First-principles data

Compound & Symmetry & Theory & Remark & Electronic dielectric constant & Index of refraction (n) & Birefringence & Below-bandgap Fresnel reflectance & Electronic contribution to the polarizability [Å³ per formula unit] & Maximum polar-mode LO frequency ω$_{LO}$ [cm-1] \\
\hline
RhNaK2F6 & Fm-3m, cubic & DFT (r2SCAN) & has imaginary modes & 2.24 & 1.50 & 0.000 & 0.039 & 10.1 & 597 \\